| Compound | Method | Remark | Activation enthalpy ΔH‡ at 298 K for the triplet pathway from isolated reactants [kJ/mol] |
|---|---|---|---|
| gas-phase reaction of MoI4 with HN(CH3)2 to form Mo(N(CH3)2)I3 by proton transfer and HI elimination | ωB97M-V//ωB97X-D3(BJ) | this method missed its lab check on activation energies | 30.2 |